α-cristobalite SiO<sub>2</sub>(101) surface with 4.9 single silanol groups per nm², band of the O-H stretch of weakly hydrogen-bonded OH bonded to Si (one mode per cell) at the reacting site after the step O-SiMe3* + Sn(NMe2)4 → O-Sn(NMe2)3* + SiMe3(NMe2) (earlier: SiMe3(NMe2) binds at O-H and loses NMe2 as HNMe2), supercell cross-section 1.6 nm² by r2SCAN+rVV10 (remark: such values missed their lab check in r2SCAN+rVV10; the product may have lower forms) -> vibrational frequency in the harmonic approximation 3702 cm^-1, harmonic wavenumber ν̃ of the deuterated analogue (D instead of H) 2697 cm^-1